{"formula": "AsSeU₂", "sg": "C2/c, No. 15", "xc": "r2SCAN+rVV10", "negative of the reaction energy with ice [eV per molecule]": 3.87}